Computed values

| crystal | symmetry | case | method | A_iso(¹³C) [MHz] | dipolar ¹³C hyperfine coupling constant T (A∥ = a_iso + 2T) [MHz] | Voronoi atomic spin population ρ [electrons] |
|---|---|---|---|---|---|---|
| 4H-SiC | P63mc, no. 186 | H interstitial next to a Cl dopant on a C site, 4H polytype, charge -1, spin 1/2, on the hexagonal site of C, about C1 symmetry, nucleus: C with 4 Si at 1.84 to 1.89 Å, 1.84 Å from the atom with the most spin | PBEsol on HSE06 geometries | 17.3 | 2.32 | 0.029 |